Computed values

We ran HSE on monoclinic WMo3S2Te6 in #8 and found that its calculated largest eigenvalue gap in the neighborhood of the Fermi level is 0.931 eV and its calculated E_gap (HOMO-LUMO) is 0.931 eV.
We ran HSE on Ge substituting for Cd in Cd2SnO4 in Pbam (6.25% Ge) and found that its calculated largest eigenvalue gap in the neighborhood of the Fermi level is 1.254 eV and its calculated E_gap (HOMO-LUMO) is 1.254 eV.
We ran GGA-PBEsol on a neutral Ba vacancy in BaSn2F5I in Pmma (36-atom cell) (remark: doubtful: the moment doesn't fit the electron count, so bands are partly filled on this k-mesh) and found that its calculated largest eigenvalue gap in the neighborhood of the Fermi level is 2.469 eV and its calculated E_gap (HOMO-LUMO) is 0.000 eV.
We ran CAM-B3LYP on Ga7AlTe4Se4 in P3m1 and found that its calculated largest eigenvalue gap in the neighborhood of the Fermi level is 3.191 eV and its calculated E_gap (HOMO-LUMO) is 3.191 eV.
We ran HSE on B substituting for C in SnC2O4 in C2/c (1 in 12) and found that its calculated largest eigenvalue gap in the neighborhood of the Fermi level is 3.192 eV and its calculated E_gap (HOMO-LUMO) is 0.000 eV.
When a chlorine dopant on a nitrogen site (site 1 of 2) in orthorhombic BeSiN2 in #33 (12.5% Cl) is calculated with TPSS (remark: doubtful), the calculated largest eigenvalue gap in the neighborhood of the Fermi level is 1.932 eV.
We ran HSE on Mg2Zn4S3Se3 in Pm and found that its calculated largest eigenvalue gap in the neighborhood of the Fermi level is 2.946 eV and its calculated E_gap (HOMO-LUMO) is 2.946 eV.
We ran r2SCAN0 on hexagonal La3CuSiS7 in #173 and found that its calculated largest eigenvalue gap in the neighborhood of the Fermi level is 3.554 eV and its calculated E_gap (HOMO-LUMO) is 3.554 eV.
When a gold dopant on a beryllium site in behoite (BeH2O2) (1 in 8) is calculated with GW (G₀W₀@r2SCAN) (remark: doubtful), the calculated largest eigenvalue gap in the neighborhood of the Fermi level is 3.189 eV.
When tetragonal SnS2 in #122 is calculated with HSE, the calculated largest eigenvalue gap in the neighborhood of the Fermi level is 3.016 eV and the calculated E_gap (HOMO-LUMO) is 3.016 eV. In the lab, SnS2 (CdI2 type, berndtite, P-3m1) shows a band gap of 2.2 eV.
We ran M05-2X on SrGaAlS4 in P4/nbm and found that its calculated largest eigenvalue gap in the neighborhood of the Fermi level is 6.401 eV and its calculated E_gap (HOMO-LUMO) is 6.401 eV.
We ran r2SCAN0 on a sulfur dopant on a selenium site (site 2 of 2) in orthorhombic MgSe in #59 (2.78% S) and found that its calculated largest eigenvalue gap in the neighborhood of the Fermi level is 4.612 eV and its calculated E_gap (HOMO-LUMO) is 4.612 eV. In experiments on undoped MgSe (zincblende, F-43m), the band gap is 4.0 eV.